| formula | symmetry | case | theory | surface energy per unit area [J m-2] |
|---|---|---|---|---|
| AlB2-type NbB2 | P6/mmm | (11-22) surface | r2SCAN | 2.0 |
| EuZn5 | P6/mmm | (21-31) surface | r2SCAN+rVV10 | 1.3 |
| La3MgN(2 1 1) | Pm-3m, no. 221 | - | r2SCAN | 0.9 |
| CrSi2-type Ge2Nb(0001) | - | - | r2SCAN | 1.9 |
| Au4Cr(1 1 0) | I4/m, no. 87 | - | r2SCAN | 1.2 |
| B4ReU(1 1 0) | Pbam, no. 55 | - | r2SCAN+rVV10 | 3.2 |
| As4HgMgSn2(1 2 1) | I-4, no. 82 | - | r2SCAN+rVV10 | 0.7 |
| PtSe2(0001) | R-3m, no. 166 | - | r2SCAN+rVV10 | 0.2 |
| Br48Sb15Tl(2 2 -1) | Cm, no. 8 | - | r2SCAN+rVV10 | 0.2 |
| Pt7Rh16Y(2 0 -1) | Cm, no. 8 | - | r2SCAN | 2.2 |
| Ca2LiPd3(11-23) | R-3m, no. 166 | - | r2SCAN | 1.0 |
| perovskite N3TaTh(1 1 0) | - | - | r2SCAN+rVV10 | 0.8 |
| Al2Si2Y(10-12) | P-3m1, no. 164 | - | r2SCAN | 0.9 |
| BNiTa4(1 1 1) | P4/mcc, no. 124 | spin-unpolarized | r2SCAN | 3.2 |
| AuIr17Mg36(0 0 1) | P4/mmm, no. 123 | - | r2SCAN | 0.6 |
| Ti3ZnC2 | P63/mmc | (0001) surface | r2SCAN | 1.8 |